compound, space group, functional, calculated smallest direct gap [eV]
B5P2AsSb2, "Imm2, orthorhombic", HSE06 hybrid DFT, 1.169